Calculated properties

* BaMg2Au2 (I4/mmm): HSE V/N 25.6 A^3/atom